an O vacancy with added H near the interface of amorphous Al2O3 on amorphous In3GaZn2O8 (5.2 Å into the amorphous Al2O3 from interface 1) was studied in HSE06 (remark: one site in one model; the defect moves or rebonds away from this site; a lower state of another sort isn't counted; a lower structure may be missing; the passivant doesn't stay bonded at the defect; includes a wider rearrangement of the stack; not checked against measurements), where its binding energy (positive if bound) relative to interstitial H 5.8 Å into the amorphous Al2O3 (Fermi level at the VBM of amorphous In3GaZn2O8) equals 0.57 eV and its binding energy (positive if bound) relative to interstitial H 5.8 Å into the amorphous Al2O3 (Fermi level at the CBM of amorphous In3GaZn2O8) equals 0.57 eV.